DFT results

r2SCAN+rVV10 run on (H3O)Ru3O6(SO4)2 (No. 160) finished: density = 4.02 g/cm³, energy above competing phases = 55 meV/atom, cohesive energy = 4.41 eV/atom, states at Fermi level = 0.09 per eV per atom